Computed values

* perovskite-type Rh₃YB in Pm-3m: r2SCAN density 9.32 g/cm³, energy above competing phases -52 meV/atom, cohesive energy 6.15 eV/atom, states at Fermi level 0.60 per eV per atom